First-principles data

At the r2SCAN level, InIr6Sc5 in Immm shows a Fermi-level density of states g(EF) in the presence of SOC of 0.09 per eV per atom.